Computed values

C11H24Cl6Al2Te2 (P-1, #2)
functional: HSE06+D3
theoretical Eg (direct): 5.260 eV